CaIrSi (Pnma), elements: Ir and Si; PBEsol; lowest Ir–Si antisite pair formation energy: 2.57 eV